Simulation summary

* PdZr6Sb2 [P-62m]: DFT-PBEsol logarithmic mean energy of the phonons that couple 14.9 meV, London penetration depth without defects 72 nm, coherence length without defects 1892 nm, product of λ and the phonons' mean square energy 109 meV²
* Mo5Re3 [P-4m2]: DFT-PBEsol logarithmic mean energy of the phonons that couple 17.2 meV, London penetration depth without defects 59 nm, coherence length without defects 13 nm, spread of the superconducting gap over the Fermi surface 32 %, product of λ and the phonons' mean square energy 445 meV²
* BiIn4AgNa [P4/mmm]: DFT-PBEsol logarithmic mean energy of the phonons that couple 4.6 meV, London penetration depth without defects 49 nm, coherence length without defects 166 nm, spread of the superconducting gap over the Fermi surface 26 %, product of λ and the phonons' mean square energy 49 meV²
* Be4CuPt [R3m]: DFT-PBEsol logarithmic mean energy of the phonons that couple 26.7 meV, London penetration depth without defects 43 nm, coherence length without defects 110 nm, spread of the superconducting gap over the Fermi surface 44 %, product of λ and the phonons' mean square energy 927 meV²
* Tl2LaCa [Fm-3m]: DFT-PBEsol logarithmic mean energy of the phonons that couple 6.7 meV, London penetration depth without defects 52 nm, coherence length without defects 229 nm, spread of the superconducting gap over the Fermi surface 12 %, product of λ and the phonons' mean square energy 54 meV²
* W2Zr [Fd-3m]: DFT-PBEsol logarithmic mean energy of the phonons that couple 17.5 meV, product of λ and the phonons' mean square energy 79 meV²
* CuNaAs [P4/nmm]: DFT-PBEsol logarithmic mean energy of the phonons that couple 12.5 meV, product of λ and the phonons' mean square energy 76 meV²
* PbTh [Fm-3m]: DFT-PBEsol logarithmic mean energy of the phonons that couple 9.3 meV, product of λ and the phonons' mean square energy 12 meV²